Simulation summary

[RPBE] YSc₂AlN₄ [#119]: mean electron mass = 0.21 electron masses
[PBE+D3(BJ)] NaBiSSe(112̄0) slab [#160], 8.2 Å film: electron affinity = 3.11 eV
[DFT (PBE)] YNi₂Rh₃ [#65]: energy of formation = -0.32 eV per atom
[DFT (LDA)] Zr₃TaC₄ [#221] (remark: doubtful: it includes the strain energy of another functional's geometry): energy of mixing from ZrC and TaC in the Fm-3m structure = -16.34 meV/atom